Calculated properties

1. c-BN, boron-site carbon next to boron-site carbon, charge +1, spin 1/2, about Cs symmetry, nucleus: B with 4 N at 1.55 to 1.57 Å, 2.34 Å from the atom with the most spin: r2SCAN on HSE06 geometries (remark: in a test radical the isotropic part was over 25% off the all-electron value) ¹¹B Fermi contact term A_iso 24.4 MHz, axial part b of the boron-11 hyperfine tensor (where A∥ = a + 2b) 1.82 MHz
2. AlAs(110) (clean surface), reaction Zn (adatom) + Al (top layer) → Zn (top layer) + Al (adatom) (incorporation of an adatom), simulation box cross-sectional area: 1.36 nm2: r2SCAN+rVV10 (remark: not checked against measurements) energy of incorporation, negative if favored 0.14 eV
3. amorphous Al2O3 film on amorphous InGaZnO4, added In atom (bonded to 4 O at 2.00 to 2.20 Å; 1.4 Å into the amorphous Al2O3 from the interface) at In on Al's site (charge 0; 1.4 Å into the amorphous Al2O3 from the interface) in a stack: r2SCAN ΔSCF on HSE06 geometries (remark: atoms' shifts narrowly missed their lab check; one small model of the interface; includes a wider rearrangement of the stack; atoms move off their sites; the band offset between the layers probably has the wrong sign) In 3d CLS vs. mean BE inside defect-free a-InGaZnO4 0.57 eV
4. gas-phase ion-pair formation e⁻ + GaMe2(tBu) → GaMe2⁻ + tBu⁺ + e⁻: CCSD(T)//ωB97X-D3(BJ) (remark: not checked against measurements) minimum energy thermochemically required for the reaction at 0 K 8.61 eV
5. gas-phase exchange PtH(CH3)(cod) + SiH4 = PtH2(cod) + SiH3CH3, cod: 1,5-cyclooctadiene: ωB97M-V//ωB97X-D3(BJ) (remark: not checked against measurements) enthalpy of the singlet transition state for step 1 of 2 relative to the separated reactants at 298 K 39.7 kJ mol⁻¹
6. anatase TiO2(001) ALD starting surface with 4.7 terminal hydroxyls (OH) per nm², reaction OH* + NH3 → NH2* + H2O (surface group's replacement), slab model with a 1.28 nm² lateral cell: RPBE//r2SCAN+rVV10 (remark: not checked against measurements) reactant adsorption energy (negative if bound) -0.20 eV, ΔE_rxn from the separated reactants to the separated products 0.79 eV, pre-desorption reaction energy, from separated reactants to adsorbed products 1.17 eV, desorption energy of the volatile product -0.38 eV
7. uncovered (0001) face of ruthenium, Si atom (bonded to 2 H and 2 N) of intact adsorbed SiH2(NEt2)2, coverage = 0.63/nm2: PBEsol ΔSCF on r2SCAN+rVV10 geometries (remark: not checked against measurements; at best metastable, as a reacted form is lower; a charge-transfer final state, so the main line may lie higher) core-level Si 2p3/2 binding-energy shift (relative to Si bonded to 2 H and 2 N in gaseous SiH2(NEt2)2, after adding the adsorbate-free surface's work function) 0.08 eV
8. (0001) surface of β-Si3N4 bearing 6.0 NH2 and 6.0 NH per square nanometer, band of the N-H stretch of hydrogen-bonded NH2 bonded to Hf and Si (one mode per cell) at the reacting site after the step N-H* + HfCl4 → N-HfCl3* + HCl, computational cell 1.5 nm² in area: r2SCAN+rVV10 (remark: such values missed their lab check in r2SCAN+rVV10; the product may have lower forms) harmonic vibrational wavenumber ν̃ 3320 cm^-1, harmonic wavenumber after deuteration (H → D) 2412 cm^-1